Calculated properties

According to optB88-vdW//r2SCAN+rVV10, the reaction MoCl5 → MoCl4* + Cl* on bare TiC(100) (1.21 nm² cell) (remark: not checked against measurements) has a reaction energy (from the separated reactants to the adsorbed products) of -4.45 eV.
At the optB88-vdW//rev-vdW-DF2 level, the reaction I2* → 2 I* on Si-terminated tetragonal WSi2(112) (remark: not checked against measurements) shows a reaction energy (each species adsorbed separately) of -2.04 eV.
At the rev-vdW-DF2//r2SCAN+rVV10 level, the reaction [C6H4N3]* + Mo(CO)6 → [C6H4N3]Mo(CO)5* + CO at a full inhibitor layer of benzotriazole (bound by benzotriazole + OH* → C6H4N3* + H2O; 2.1 per nm²) on amorphous SiO2 surface with an OH density of 4.1 nm⁻² (A = 1.45 nm² per cell) (remark: not checked against measurements; one patch of a glass that a learned potential made; the slab has a lower form) shows a reaction energy (from the separated reactants to the adsorbed products) of 0.14 eV and a reaction energy (from the separated reactants to the separated products) of 0.30 eV.
At the rev-vdW-DF2 level, H2(ads) + I(ads) → HI(ads) + H(ads) on Al-terminated Al3Ti(110) (remark: not checked against measurements) shows a reaction energy (each species adsorbed separately) of 1.19 eV.
At the r2SCAN+rVV10 level, the reaction Si-O + NH3 → Si-NH2 + H-O of one molecule with one Si-O bond in Si4O5N2 glass (scission of a representative 1.61 Å bond, with 3 O and 1 N around the attacked silicon and 2 Si subtending 131° at the leaving oxygen) (remark: this method missed its lab check on reaction energies; a learned potential made the glass; the attacked bond doesn't fully break) shows a reaction energy (from the free gas and the empty glass, negative if favourable) of 1.65 eV.
According to r2SCAN+rVV10//rev-vdW-DF2, the decomposition of chemisorbed or physisorbed TiCl4 to surface-bound TiCl3 and Cl on N/Ti-terminated TiN(100) (remark: this method puts whole depositions too far uphill) has a reaction energy (each species adsorbed separately) of 0.88 eV.
According to HSE06-D3(BJ)//r2SCAN+rVV10, the reaction Cl* + H* → HCl(g) (recombinative desorption) at an adatom and the nearest rest atom (Ge-Cl and Ge-H) on otherwise clean Si(111)-2×2 with adatoms (1.54 nm² cell) (remark: not checked against measurements; its electronic state is in doubt) has a reaction energy (to the adsorbed products, before desorption) of 1.62 eV and a desorption energy of the gaseous product of 0.09 eV.
According to optB88-vdW//r2SCAN+rVV10, the reaction [C6H6N]* + Hf(NMe2)4 → NMe2* + [C6H6N]Hf(NMe2)3 (Hf(NMe2)4 = tetrakis(dimethylamido)hafnium) at a full inhibitor layer of aniline (bound by aniline → C6H6N* + ½ H2; 4.3 per nm²), less one molecule per cell, on bare NiAl(110) (0.92 nm² cell) (remark: not checked against measurements) has a reaction energy (from the separated reactants to the adsorbed products) of 0.53 eV and a reaction energy (from the separated reactants to the separated products) of 0.29 eV.